First-principles data

formula	system	method	remark	result
α-cristobalite SiO2(101) with 4.9 single silanols per nm²	reaction O-Hf(MeCp)2(OMe)* → O-HfH(MeCp)2* + H2C=O (β-hydride elimination; following O-H* + Hf(MeCp)2Me(OMe) → O-Hf(MeCp)2(OMe)* + CH4; the grafted Hf is bonded to one O of the surface), 1.63 nm² cell	transition-state theory on rev-vdW-DF2//r2SCAN+rVV10	not checked against measurements; a lower path may exist	log10 k (k in s⁻¹) at 100 °C -20.8; log10 k (k in s⁻¹) at 200 °C -13.6; log10 k (k in s⁻¹) at 300 °C -9.0; log10 k (k in s⁻¹) at 400 °C -5.7
hydrogen-terminated silicon (111) with one Si-H bond per top-layer atom	etch step (*Si)SiHCl2 + HF(g) + H2O(g) → *SiH + H2O(g) + SiHCl2F(g) (HF breaking the last Si-Si back bond, with H2O as the proton's relay), 1.15 nm² cell	transition-state theory on r2SCAN+rVV10	this method missed its lab check on barriers; a lower path may exist	log₁₀[k(25 °C)/s⁻¹] for reaction from the adsorbed complex -20.2; log₁₀[k(250 °C)/s⁻¹] for reaction from the adsorbed complex -7.0; log₁₀[k(600 °C)/s⁻¹] for reaction from the adsorbed complex -0.1
Si0.5Ge0.5(100) with coadsorbed OH (on every dimer Si) and H (on every dimer Ge) in an alternating-side pattern along the row	etch step (*Ge)(*GeH)(*Si)Si(OH) + HF(g) + H2O(g) → (*Ge)(*GeH)SiF(OH) + *SiH + H2O(g) (HF breaking the Si-Si back bond, with H2O as the proton's relay), at the Si that starts bonded to O at 1.66, Si at 2.36, Ge at 2.40 and Ge at 2.47 Å, whose 2.36 Å bond breaks, 1.22 nm² cell	transition-state theory on HSE06-D3(BJ)//r2SCAN+rVV10	r2SCAN+rVV10 missed its lab check on barriers; one random arrangement of the alloy; other bonds change too	log₁₀[k(25 °C)/s⁻¹] for reaction from the adsorbed complex -15.4; log₁₀[k(250 °C)/s⁻¹] for reaction from the adsorbed complex -3.6; log₁₀[k(600 °C)/s⁻¹] for reaction from the adsorbed complex 2.7